Compound, Symmetry, Case, Method, Remark, Result, experiment
AlCl3, "C2/m, no. 12", "nanosheet, layer count 3", PBE0@PBE, -, calculated VBM–CBM gap 7.55 eV, -
TlGaSeTe, "R3m, no. 160", -, PET-MAD-S 1.6+D3(BJ) (machine-learned potential), -, atomic volume 30.2 Å³/atom, -
NaTh3, "Pm-3m, no. 221", "Zr_{Na} defect, 1 out of 8", PBEsol, doubtful, ΔE_sub -1.32 eV, -
rock-salt BaTe, Fm-3m, "(110) surface, 19.7 Å film", HSEsol, -, conduction band minimum below the vacuum level 2.62 eV, "BaTe (cubic, Fm-3m): electron affinity = 1.43 eV (298 K)"
GaAl2As3, "Immm, no. 71", -, MS2, -, heat of formation -0.19 eV atom⁻¹, -
wurtzite-derived ZnSiN2 (100), -, slab thickness = 13.1 Å, PBEsol, -, conduction band minimum below the vacuum level 3.52 eV, -
ZnSnN2, "P-6m2, no. 187", "Va_{N}^{0} defect (next to 3 Sn and 2 Zn), 32-atom supercell, elemental reference states", MACE-MPA-0 (machine-learned potential), -, formation enthalpy 0.09 eV, -
ordered AlP0.8As0.2 (100), "I-4, no. 82", slab thickness = 17.6 Å, revPBE, -, calculated VBM–CBM gap 0.61 eV, -
ordered Sc0.5Ga0.5N (010), "Pmmn, no. 59", slab thickness = 9.0 Å, LDA, -, conduction band minimum below the vacuum level 3.12 eV, -
rhombohedral GeSe, -, "Cu_{i}^{0} defect, 32-atom supercell", SCAN, -, calculated electronic gap between occupied and empty levels 0.000 eV, -
ordered Al1.5Ga0.5O3, "Cm, no. 8", "H_{O} defect (site 3 of 6), 1 out of 24", WC, doubtful: it includes the strain energy of another functional's geometry, ΔE_sub 7.04 eV, -
norsethite BaMgC2O6 (11-20), "R-3m, no. 166", slab thickness = 10.1 Å, r²SCAN, -, avg. NN distance rNN 1.499 Å; film thickness t from the outermost nuclear positions 9.520 Å; minimum atomic pair distance r_min 1.257 Å, -